{"formula": "Co2AgAl", "sg": "No. 187", "xc": "PBEsol+DMFT", "long-time d-shell moment in the paramagnet (maximum over sites) [μB]": 0.635, "largest instantaneous d-shell moment m_inst [μB]": 1.547, "effective mass enhancement": 2.085}
{"formula": "Sc3MnNi2", "sg": "No. 123", "case": "(110) face, film thickness 6.6 Å", "xc": "PBEsol+DMFT", "long-time d-shell moment in the paramagnet (maximum over sites) [μB]": 3.412, "largest instantaneous d-shell moment m_inst [μB]": 3.550}
{"formula": "Sr2CuO3 (distrontium cuprate)", "sg": "No. 71", "case": "silicon dopant on a copper site (SiCu), 1 out of 5", "xc": "PBEsol+DMFT", "long-time d-shell moment in the paramagnet (maximum over sites) [μB]": 0.011, "largest instantaneous d-shell moment m_inst [μB]": 0.267}
{"formula": "half-Heusler TiPtGe", "sg": "F-43m", "case": "Mg substituting for Pt, 1 in 8", "xc": "PBEsol+DMFT", "long-time d-shell moment in the paramagnet (maximum over sites) [μB]": 0.399, "largest instantaneous d-shell moment m_inst [μB]": 1.626}
{"formula": "Sc3Co2Pd", "sg": "No. 123", "case": "neutral cobalt-on-palladium antisite (CoPd), 24-atom host supercell", "xc": "PBEsol+DMFT", "long-time d-shell moment in the paramagnet (maximum over sites) [μB]": 0.354, "largest instantaneous d-shell moment m_inst [μB]": 1.457}
{"formula": "InMnVF6", "sg": "No. 149", "xc": "PBEsol+DMFT", "long-time d-shell moment in the paramagnet (maximum over sites) [μB]": 4.914, "largest instantaneous d-shell moment m_inst [μB]": 4.923}
{"formula": "Fe6Ga2N", "sg": "No. 123", "xc": "PBEsol+DMFT", "long-time d-shell moment in the paramagnet (maximum over sites) [μB]": 1.886, "largest instantaneous d-shell moment m_inst [μB]": 2.387}
{"formula": "α-nickel molybdate", "sg": "No. 12", "xc": "PBEsol+DMFT", "long-time d-shell moment in the paramagnet (maximum over sites) [μB]": 1.832, "largest instantaneous d-shell moment m_inst [μB]": 1.887}